DFT results

* initially bare tetragonal SrTiO3(001), SrO-ended, after adsorbing 2.5 HCl per nm², removal of one surface atom as H2O(g), 1.21 nm² cell: rev-vdW-DF2//r²SCAN+rVV10 (remark: not checked against measurements; an upper bound) lowest-energy removal cost among the sites examined, any ligands taken off the surface 1.20 eV
* amorphous ternary oxide containing indium and gallium in a mole ratio of 1 to 5, Ga atom (bonded to 4 O; to 5 O without the defect; 2.59 Å from the defect) at an O vacancy with two H 4.2 and 7.2 Å away (charge +2; as one H on metal and a hydroxyl; the missing O was bonded to 3 Ga; the metals nearest to the vacant site are Ga at 1.9 Å, Ga at 2.2 Å, Ga at 2.3 Å, Ga at 3.0 Å and Ga at 3.0 Å): r²SCAN (remark: such values missed their lab check; a learned potential made the glass) nuclear quadrupole coupling constant C_Q of ⁷¹Ga 19.8 MHz, asymmetry parameter η of the electric field gradient tensor 0.62
* amorphous In-Ga-Zn-O (In:Ga:Zn = 1:4:1), Zn atom (bonded to 4 O; 3.70 Å from the defect) at an O vacancy holding two H (charge 0; as two H on metals; the missing O was bonded to 1 In, 1 Ga and 1 Zn; nearest metals Zn at 2.1 Å, Ga at 2.2 Å, In at 2.6 Å, Ga at 2.8 Å and Zn at 3.1 Å): r²SCAN (remark: not checked against measurements; a learned potential made the glass; with the core hole its sign may differ) Zn 1s XPS binding energy shift (initial-state approximation) referenced to the mean of all Zn sites in the defect-free film -0.05 eV, initial-state contribution to the Zn 1s binding energy shift, referenced to the same atom with no defect present 0.01 eV
* zircon-type hafnium silicate, Al_Si-Al_Si associate, charge -1, spin 1/2, about Cs symmetry, nucleus: Al with 4 O at 1.70 to 1.81 Å, part of the defect, 1.81 Å from the atom with the most spin: HSE06 (remark: this charge is never the stable one) Voronoi spin population of the atom -0.005 electrons, Ns↑ − Ns↓ in the atom's PAW sphere -0.003 electrons, PAW-sphere p spin population of the atom -0.006 electrons